DFT results

r2SCAN predicts that the (110) surface of Y5GaTe4 in P-1 has an adsorption energy of the undissociated NH3 molecule with the r²SCAN meta-GGA of -1.06 eV.
r2SCAN predicts that a (101) slab of HfNi14Al in P4/mmm, No. 123 has an adsorption energy of the undissociated NH3 molecule with the r²SCAN meta-GGA of -1.34 eV.